DFT results

When Cu2MgSiSSe3 in Cm is calculated with LC-ωPBE (remark: doubtful: the result may have an error that comes from the set-up or the analysis), the E_onset (α = 10 μm⁻¹) is 7.247 eV.

We ran HSE on SrSbAsO6 in P312 and found that its E_onset (α = 10 μm⁻¹) is 5.929 eV, its reflectance R at λ = 589 nm is 7.923 %, its real refractive index (589 nm) is 1.784, its 589 nm extinction coefficient is 0.000, its real refractive index (193 nm) is 2.150 and its 193 nm extinction coefficient is 0.292.

We ran HSE on ZrSeTe in I2_12_12_1 (-0.5% [010] uniaxial strain) and found that its E_onset (α = 10 μm⁻¹) is 2.342 eV, its reflectance R at λ = 589 nm is 26.27 %, its real refractive index (589 nm) is 3.097, its 589 nm extinction coefficient is 0.129, its real refractive index (193 nm) is 1.421 and its 193 nm extinction coefficient is 1.301.

When PbHg2Zn3Se6 in Pmm2 is calculated with SCAN+rVV10, the E_onset (α = 10 μm⁻¹) is 1.863 eV, the reflectance R at λ = 589 nm is 32.24 %, the real refractive index (589 nm) is 3.376, the 589 nm extinction coefficient is 0.884, the real refractive index (193 nm) is 1.783 and the 193 nm extinction coefficient is 1.759.

When ordered Sb2SSe1.5Te0.5 in Pm is calculated with mTASK, the E_onset (α = 10 μm⁻¹) is 1.621 eV, the reflectance R at λ = 589 nm is 51.78 %, the real refractive index (589 nm) is 5.539, the 589 nm extinction coefficient is 1.785 and the 193 nm extinction coefficient is 1.638.

When SO3 in P21/c (+6.75% shear strain between [001] and [010]) is calculated with rev-vdW-DF2, the E_onset (α = 10 μm⁻¹) is 6.030 eV, the reflectance R at λ = 589 nm is 7.941 %, the real refractive index (589 nm) is 1.785, the 589 nm extinction coefficient is 0.000, the real refractive index (193 nm) is 2.459 and the 193 nm extinction coefficient is 0.273.

We ran GGA-PBEsol on ordered Ga0.2Al0.8P0.8As0.2 in R3m (shear strain of +1.2% between the [0001] and [11-20] directions) and found that its E_onset (α = 10 μm⁻¹) is 2.937 eV, its reflectance R at λ = 589 nm is 31.41 %, its real refractive index (589 nm) is 3.549, its 589 nm extinction coefficient is 0.045, its real refractive index (193 nm) is 1.212 and its 193 nm extinction coefficient is 2.779.

We ran r²SCAN on Ag2CdSiS2Se2 in C2 and found that its E_onset (α = 10 μm⁻¹) is 2.792 eV, its reflectance R at λ = 589 nm is 22.73 %, its real refractive index (589 nm) is 2.810, its 589 nm extinction coefficient is 0.173, its real refractive index (193 nm) is 2.210 and its 193 nm extinction coefficient is 1.518.

We ran GGA-PBEsol on Al2Ga2P3As in P3m1 and found that its E_onset (α = 10 μm⁻¹) is 2.644 eV, its reflectance R at λ = 589 nm is 33.95 %, its real refractive index (589 nm) is 3.790, its 589 nm extinction coefficient is 0.085, its real refractive index (193 nm) is 1.196 and its 193 nm extinction coefficient is 2.745.

We ran r²SCAN on 4H-zinc sulphide (+0.5% (11-20) biaxial strain) and found that its E_onset (α = 10 μm⁻¹) is 4.158 eV, its reflectance R at λ = 589 nm is 18.18 %, its real refractive index (589 nm) is 2.486, its 589 nm extinction coefficient is 0.000, its real refractive index (193 nm) is 2.961 and its 193 nm extinction coefficient is 1.936. In experiments on unstrained ZnS (sphalerite, F-43m), the refractive index is 2.35 (at 589 nm).

We ran LAK on cubic STO in Pm-3m and found that its E_onset (α = 10 μm⁻¹) is 3.213 eV, its reflectance R at λ = 589 nm is 17.89 %, its real refractive index (589 nm) is 2.466, its 589 nm extinction coefficient is 0.000, its real refractive index (193 nm) is 1.636 and its 193 nm extinction coefficient is 0.769. Experimentally, it has a refractive index of 2.38 (cubic perovskite, single crystal, n0).

When ordered Cs0.25Rb0.25K0.5SrBi in I4mm (-1.6% (001) biaxial strain) is calculated with r²SCAN, the E_onset (α = 10 μm⁻¹) is 2.075 eV, the reflectance R at λ = 589 nm is 29.24 %, the real refractive index (589 nm) is 3.272, the 589 nm extinction coefficient is 0.495, the real refractive index (193 nm) is 1.085 and the 193 nm extinction coefficient is 1.146.